DFT results

- orthorhombic Nb$_2$S$_8$TaV [Cmmm, orthorhombic]: DFT-PBE ΔE$_f$ -0.85 eV per atom
- monoclinic Ni$_5$Pd$_3$Si$_8$ [Cm, monoclinic], uniaxially strained by +3% along [001]: DFT-PBEsol electronic density of states near the Fermi level (within about 0.4 eV) 0.326 states/eV per atom